Calculated properties

With r2SCAN, we obtain for Mo (Im-3m) (in biaxial tension in (111), equal strains in the plane, free along its normal) (remark: past the first instability in r2SCAN) a volume strain εV at 18% in-plane biaxial strain of 24.9 %, a volume strain εV at 20% in-plane biaxial strain of 28.0 %, a volume strain εV at 22% in-plane biaxial strain of 31.1 % and a volume strain εV at 24% in-plane biaxial strain of 34.3 %.
Calculations on H2O adsorbed on a full inhibitor layer of butylphosphonic acid (bound by BuPO3H2 → PC4H10O3* + ½ H2; 5.7 per nm²) on bare Ru(0001) surface (cell footprint 1.57 nm²) with optB88-vdW//r2SCAN+rVV10 (remark: r2SCAN+rVV10 missed its lab check on layers' densities and losses; includes a rearrangement of the surface) yield a molecular ΔE_ads (negative for binding) of -0.57 eV.
Calculations on the band of the Ge-H stretch of GeH bonded to three Ge (one mode per cell) at the reacting site before the step I* + H* → HI(g) (at facing atoms of two dimer rows (Ge-I and Ge-H)) on (001)-oriented germanium (2×1 surface, bare apart from the active site) (cell covering 2.6 square nanometres) with PBEsol (remark: not checked against measurements; rough, from few k-points) yield a total in-plane IR intensity per cell (both components added) of 17 km/mol.
With a collision-limit estimate on r2SCAN-D4//PBE0-D3(BJ), we obtain for the gas-phase reaction Hf(OMe)4(NH2Me) → Hf(OMe)4 + MeNH2 (remark: not checked against measurements) an upper-bound log10 k(p→∞) at 200 °C, with k in s⁻¹ of 9.7, an upper-bound log10 k(p→∞) at 300 °C, with k in s⁻¹ of 11.0 and an upper-bound log10 k(p→∞) at 400 °C, with k in s⁻¹ of 11.9.
Calculations on the gas-phase ion-pair formation e⁻ + C2H3 → C2H2⁺ + H⁻ + e⁻ (parent molecule: vinyl radical) with B2GP-PLYP-D3(BJ)//ωB97X-D3(BJ) (remark: not checked against measurements) yield a thermochemical threshold Eth(0 K) of 12.20 eV.
With r2SCAN+rVV10//rev-vdW-DF2, we obtain for the conversion of adsorbed Co(acac)2 and adsorbed O to adsorbed Co(CH₃C(O)CHC(CH₂)O)(acac) and adsorbed OH on Co(0001) (acac: acetylacetonate) (remark: this method puts whole depositions too far uphill; its magnetic state may differ from rev-vdW-DF2's) a ΔE of reaction with adsorbates at infinite separation of -0.24 eV.
Calculations on a substitutional fluorine impurity (F_O) in an amorphous oxide of Ga and Zn in the atomic ratio 5:1 (O site with O–Ga bonds of 1.79, 1.88 and 1.91 Å before defect formation, εF at the CBM, μ = ½E(F₂) and ½E(O₂)) with DD-PBE0 (remark: a learned potential made the glass; not checked against measurements; one site in one model) yield a formation energy in charge state +1 of 1.52 eV and a formation energy in charge state -1 of -0.84 eV.
Calculations on the gas-phase reaction GaMe2(NHMe) → GaHMe2 + HN=CH2 with transition-state theory on ωB97M(2)//PBE0-D3(BJ) (remark: not checked against measurements) yield a log10 of the high-pressure-limit unimolecular rate constant k∞ in s⁻¹ at 200 °C of -6.0, a log10 of the high-pressure-limit unimolecular rate constant k∞ in s⁻¹ at 300 °C of -2.7 and a log10 of the high-pressure-limit unimolecular rate constant k∞ in s⁻¹ at 400 °C of -0.4.